CuPt-ordered InSb$_{0.5}$As$_{0.5}$, (11$\bar{2}$0)-oriented surface, slab thickness = 4.5 Å by DFT-PBE -> mean distance to the nearest neighbour 2.686 Å, distance between the film's outermost nuclei 3.135 Å, shortest distance between two atoms 2.632 Å
monoclinic Bi$_{2}$Sb$_{4}$Se$_{2}$Te$_{7}$ (space group C2/m), ultrathin sheet, 1-layer slab by PBE+D3(BJ) -> cleavage energy 0.44 J/m2
tetragonal CuSe (space group P4/nmm), neutral selenium interstitial, selenium-rich, 32 atoms/cell by PET-OMat-S (machine-learned potential) (remark: doubtful: it includes the strain energy of another functional's geometry) -> formation energy 1.37 eV
monoclinic NiCoGeSi (space group P2$_{1}$/m) by DFT-PBEsol -> volume 12.3 Å³/atom
rhombohedral BiSbSeTe$_{2}$ (space group R3m), ultrathin sheet, thickness of 3 layers by revPBE+D3(BJ) (remark: doubtful) -> ionization potential 4.60 eV
tetragonal Hf$_{4}$CN$_{2}$ (space group I$\bar{4}$m2), (100)-oriented surface, slab thickness = 11.3 Å by DFT-PBE -> work function 3.04 eV
BAlN2 (space group Pmn21), (010) surface, 15.1 Å film by PET-MAD-S 1.6 (machine-learned potential) -> surface energy 6.06 J/m2
rhombohedral GaP (space group R$\bar{3}$m), (0001)-oriented surface, slab thickness = 6.4 Å by HSE06@PBE -> calculated band gap 2.51 eV [lab value: bulk GaP (sphalerite, F-43m): band gap 2.24 eV (298 K)]
CsCl-type AlNi, (110)-oriented surface, slab thickness = 12.1 Å by AM05 -> calculated band gap 0.00 eV [lab value: bulk AlNi (CsCl structure, Pm-3m): band gap 0 eV (metallic, no gap)]
monoclinic ordered BiSb3Se0.5S0.5Te5 (space group Pm, monoclinic) by r²SCAN+D3(BJ) (remark: doubtful: it includes the strain energy of another functional's geometry) -> formation energy -0.19 eV/atom
SnTiSe$_{4}$, ultrathin sheet by DFT-PBE -> density of states within about 0.4 eV of the Fermi level 0.281 states/eV per atom
LuAgSe2 (space group P212121) by DFT-r2SCAN -> volume 24.0 Å³/atom